{"compound": "gaseous TiCl4(thf)⁻", "system": "doublet, anion of: tetrachloro(tetrahydrofuran)titanium", "method": "ωB97X-D3(BJ)", "Hirshfeld charge on the Ti atom [e]": 0.25, "least positive Hirshfeld charge on one Cl atom [e]": -0.36, "most positive Hirshfeld charge on one Cl atom [e]": -0.30, "Hirshfeld charge on the tetrahydrofuran ligand [e]": 0.06, "Hirshfeld spin population on the Ti atom": 0.90, "lowest Hirshfeld spin population on one Cl atom": 0.00}